DFT results

TaHfC2 [#123], at the lattice parameters of TaNbC2 | PBEsol | average nearest-neighbor distance ⟨dNN⟩: 2.222 Å | ⟨dNN⟩ (Hf site, 6-fold coordination): 2.222 Å